Simulation summary

formula & space group & functional & result \\
\hline
C₁₄H₁₃ClN₂PdS & P1̄ & r²SCAN+rVV10 shifted to the HSE06 gap & refractive index extrapolated to infinite wavelength 2.09; electronic dielectric constant 4.36; refractive index n (λ = 589 nm) 2.40; birefringence in the long-wavelength limit 0.783; optical birefringence at 589 nm 1.298; photon energy at which the direct absorption coefficient reaches 1 μm⁻¹ 2.35 eV \\
Mn₂InGaO₆ & R3 & r²SCAN+U shifted to the HSE06 gap & refractive index extrapolated to infinite wavelength 2.52; electronic dielectric constant 6.35; refractive index n (λ = 589 nm) 3.67; birefringence in the long-wavelength limit 0.001; optical birefringence at 589 nm 0.408; photon energy at which the direct absorption coefficient reaches 1 μm⁻¹ 1.85 eV \\
C₁₄H₁₀Cl₂N₂ & P2₁/c & r²SCAN+rVV10 shifted to the HSE06 gap & refractive index extrapolated to infinite wavelength 1.99; electronic dielectric constant 3.96; refractive index n (λ = 589 nm) 2.17; birefringence in the long-wavelength limit 0.525; optical birefringence at 589 nm 0.725; constringence 5.7 \\
Zn₂SnGeN₄ & Pmn2₁ & r²SCAN shifted to the HSE06 gap & refractive index extrapolated to infinite wavelength 2.36; electronic dielectric constant 5.59; refractive index n (λ = 589 nm) 2.61; birefringence in the long-wavelength limit 0.037; optical birefringence at 589 nm 0.034; photon energy at which the direct absorption coefficient reaches 1 μm⁻¹ 2.01 eV \\